We ran r2SCAN meta-GGA on MoAl₂SbO₈ (Cmmm) (remark: not the ground state) and found that its net magnetic moment is 0.08 μB per atom.